Calculated properties

HSE06 predicts that an N atom (bonded to 4 Ga at 1.92 to 1.97 Å; 3.2 Å from the defect's centre; 6.0 Å into the GaN from the interface at the N face (000-1) of GaN) at an N vacancy (charge +1; 6.0 Å into the GaN from the interface at the N face (000-1) of GaN) in a stack of Si3N4 on the polar faces of GaN (remark: one small model of the interface) has an intrinsic-atomic-orbital (IAO) charge of N (ground state) of -0.85 e.